According to DFT-HSE06, Ba_Cs in cesium diuranate (C2/m, no. 12) (Ba doping level: 25%) has a theoretical largest energy gap near the Fermi level of 1.720 eV, a theoretical energy separation between the highest filled and lowest empty states of 1.002 eV, a total magnetization of the cell of 1 μB and a maximum atom-resolved spin moment of 1.024 μB.
At the WC level, a (10-10) film of MgCd3Zn2S6 (about 12 Å thick ({11-20} on the underlying hexagonal axes), with Te for the outermost S) shows a VBM depth below vacuum of 5.92 eV.
According to DFT-HSE06, Pb₂CdSe₂Te (P3̄m1, no. 164) has a theoretical largest energy gap near the Fermi level of 0.950 eV and a theoretical energy separation between the highest filled and lowest empty states of 0.950 eV.
According to HSE03, the (11-20) surface of Ti3WAl2C2 (P3m1) (4.5 Å film) has a theoretical band gap of 0.00 eV.
According to DFT-PBEsol, Mg₂Al₃GaS₄Se₄ (P1, no. 1) has a static ε_r of 8.1.
According to DFT-PBEsol, V_S⁰ in Y₃AsS₂ (Immm, no. 71) (cell size N_atoms = 30) has an average DOS within approximately ±0.4 eV of the Fermi level of 0.377 states/eV per atom.
At the DFT (LDA) level, the (100) surface of TiV2Mn (Immm) (8.8 Å film) shows an electron work function of 3.69 eV.
According to HISS, manganese aluminum silicide (Mn₂AlSi) (P4/mmm, no. 123) has an average DOS within approximately ±0.2 eV of the Fermi level of 0.361 states/eV per atom, an electron spin polarization in an energy window around E_F of -49.65 % and a maximum atom-resolved spin moment of 3.266 μB.